| Compound | System | Method | Remark | Result |
|---|---|---|---|---|
| InGaZnO4 (R3m) with Zr on 4% of the Zn sites (4.9×10²⁰ cm⁻³) | crystal with Ga and Zn in separate layers, periodic array of neutral dopants, at the undoped r2SCAN lattice, no spin-orbit coupling | r2SCAN meta-GGA | the same calculation in HSE06 missed its lab check | c-axis electron conductivity mass of the pristine host under equivalent rigid-band n-type doping 0.424 m0; free-carrier optical mass for light polarized perpendicular to c (rigid-band host, equal electron concentration) 0.411 m0 |
| InN:Ge (P6₃mc) with [Ge] = 8.9×10²⁰ cm⁻³ (2.78% of In sites) | periodic array of neutral dopants, at the undoped r2SCAN lattice, no spin-orbit coupling | LAK on r²SCAN geometries | the same calculation in HSE06 missed its lab check | c-axis electron conductivity mass of the pristine host under equivalent rigid-band n-type doping 0.391 m0; free-carrier optical mass for light polarized perpendicular to c (rigid-band host, equal electron concentration) 0.425 m0 |
| heavily germanium-doped ZnO (P63mc, 2.78% of the zinc replaced, 1.2×10²¹ dopant atoms/cm³) | periodic array of neutral dopants, at the undoped r2SCAN lattice, site symmetry 3m, no spin-orbit coupling | HSE06 on r²SCAN geometries | this method missed its lab check; another form is close in energy, and other methods may prefer it | c-axis electron conductivity mass of the pristine host under equivalent rigid-band n-type doping 0.520 m0; free-carrier optical mass for light polarized perpendicular to c (rigid-band host, equal electron concentration) 0.540 m0 |
| InAlP2 (P-4m2) with Mg on 3.12% of the Al sites (3.4×10²⁰ cm⁻³) | ordered alloy, periodic array of neutral dopants, at the undoped r2SCAN lattice, no spin-orbit coupling | TASK on r²SCAN geometries | the same calculation in HSE06 missed its lab check | rigid-band optical effective mass of the undoped host along the c axis at the same hole density 0.680 m0; rigid-band in-plane (⊥ c) optical effective mass of the undoped host at the same hole density 0.540 m0 |
| Zn<sub>2</sub>SnO<sub>4</sub> (P<sub>4122</sub>) with 6.25% of the Zn sites occupied by Mo (1.5×10²¹ cm⁻³) | periodic array of neutral dopants, site beside 6 O, at the undoped r2SCAN lattice, no spin-orbit coupling | r2SCAN meta-GGA | the same calculation in HSE06 missed its lab check | c-axis electron conductivity mass of the pristine host under equivalent rigid-band n-type doping 0.465 m0; free-carrier optical mass for light polarized perpendicular to c (rigid-band host, equal electron concentration) 0.474 m0 |
| rutile-phase GeO<sub>2</sub> (space group P42/mnm) with 6.25% of the Ge atoms replaced by Sb (2.2×10²¹ cm⁻³) | periodic array of neutral dopants, at the undoped r2SCAN lattice, no spin-orbit coupling | TASK on r²SCAN geometries | the same calculation in HSE06 missed its lab check | c-axis electron conductivity mass of the pristine host under equivalent rigid-band n-type doping 0.505 m0; free-carrier optical mass for light polarized perpendicular to c (rigid-band host, equal electron concentration) 0.595 m0 |
| GaAlAs<sub>2</sub>:Zn (P-4m2, 12.5% of Al sites, [Zn] = 1.4×10²¹ cm⁻³) | ordered alloy, periodic array of neutral dopants, at the undoped r2SCAN lattice, no spin-orbit coupling | LAK on r²SCAN geometries | the same calculation in HSE06 missed its lab check | rigid-band optical effective mass of the undoped host along the c axis at the same hole density 0.527 m0; rigid-band in-plane (⊥ c) optical effective mass of the undoped host at the same hole density 0.525 m0 |
| InGaZnO4 (R3m) with Ce on 11.1% of the Zn sites (1.4×10²¹ cm⁻³) | crystal with Ga and Zn in separate layers, periodic array of neutral dopants, at the undoped r2SCAN lattice, no spin-orbit coupling | TASK on r²SCAN geometries | the same calculation in HSE06 missed its lab check | c-axis electron conductivity mass of the pristine host under equivalent rigid-band n-type doping 0.557 m0; free-carrier optical mass for light polarized perpendicular to c (rigid-band host, equal electron concentration) 0.444 m0 |
| wurtzite CdS (P63mc) with In on 2.78% of the Cd sites (5.5×10²⁰ cm⁻³) | periodic array of neutral dopants, at the undoped r2SCAN+rVV10 lattice, no spin-orbit coupling | HSE06 on r²SCAN geometries | this method missed its lab check | c-axis electron conductivity mass of the pristine host under equivalent rigid-band n-type doping 0.338 m0; free-carrier optical mass for light polarized perpendicular to c (rigid-band host, equal electron concentration) 0.370 m0 |
| heavily hafnium-doped ZnO (P63mc, 6.25% of the zinc replaced, 2.6×10²¹ dopant atoms/cm³) | periodic array of neutral dopants, at the undoped r2SCAN lattice, site symmetry 3m, no spin-orbit coupling | TASK on r²SCAN geometries | the same calculation in HSE06 missed its lab check; another form is close in energy, and other methods may prefer it | c-axis electron conductivity mass of the pristine host under equivalent rigid-band n-type doping 0.639 m0; free-carrier optical mass for light polarized perpendicular to c (rigid-band host, equal electron concentration) 0.683 m0 |
| Zr-doped 2H-MoSe<sub>2</sub> (P63/mmc) with 4.17% of Mo sites substituted (6.7×10²⁰ cm⁻³) | bulk layered crystal, periodic array of neutral dopants, at the undoped r2SCAN+rVV10 lattice, no spin-orbit coupling | r²SCAN on r²SCAN+rVV10 geometries | the same calculation in HSE06 missed its lab check | rigid-band optical effective mass of the undoped host along the c axis at the same hole density 1.34 m0; rigid-band in-plane (⊥ c) optical effective mass of the undoped host at the same hole density 0.893 m0 |
| Al-doped wurtzite CdS (P6₃mc) with 6.25% of the Cd sites replaced by Al (1.2×10²¹ cm⁻³) | periodic array of neutral dopants, at the undoped r2SCAN+rVV10 lattice, no spin-orbit coupling | LAK on r²SCAN geometries | the same calculation in HSE06 missed its lab check | c-axis electron conductivity mass of the pristine host under equivalent rigid-band n-type doping 0.490 m0; free-carrier optical mass for light polarized perpendicular to c (rigid-band host, equal electron concentration) 0.518 m0 |
| SnO<sub>2</sub> (P42/mnm) doped on the O site at an atomic ratio I/(I+O) of 2.08% (1.1×10²¹ cm⁻³) | periodic array of neutral dopants, at the undoped r2SCAN lattice, site symmetry m, no spin-orbit coupling | HSE06 on r²SCAN geometries | this method missed its lab check; another form is close in energy, and other methods may prefer it | c-axis electron conductivity mass of the pristine host under equivalent rigid-band n-type doping 0.338 m0; free-carrier optical mass for light polarized perpendicular to c (rigid-band host, equal electron concentration) 0.416 m0 |
| InGaZnO<sub>4</sub>:Si (R3m) at a doping concentration of 4.9×10²⁰ cm⁻³ (4% of Zn replaced) | crystal with Ga and Zn in separate layers, periodic array of neutral dopants, at the undoped r2SCAN lattice, site symmetry m, no spin-orbit coupling | TASK on r²SCAN geometries | the same calculation in HSE06 missed its lab check | c-axis electron conductivity mass of the pristine host under equivalent rigid-band n-type doping 0.444 m0; free-carrier optical mass for light polarized perpendicular to c (rigid-band host, equal electron concentration) 0.415 m0 |
| InAlP<sub>2</sub> (P-4m2) with 1.56% of the P sites occupied by Te (3.4×10²⁰ cm⁻³) | ordered alloy, periodic array of neutral dopants, at the undoped r2SCAN lattice, no spin-orbit coupling | LAK on r²SCAN geometries | the same calculation in HSE06 missed its lab check | c-axis electron conductivity mass of the pristine host under equivalent rigid-band n-type doping 0.331 m0; free-carrier optical mass for light polarized perpendicular to c (rigid-band host, equal electron concentration) 0.555 m0 |
| InN:Te (P6₃mc) with [Te] = 8.9×10²⁰ cm⁻³ (2.78% of N sites) | periodic array of neutral dopants, at the undoped r2SCAN lattice, no spin-orbit coupling | r2SCAN meta-GGA | the same calculation in HSE06 missed its lab check | c-axis electron conductivity mass of the pristine host under equivalent rigid-band n-type doping 0.402 m0; free-carrier optical mass for light polarized perpendicular to c (rigid-band host, equal electron concentration) 0.440 m0 |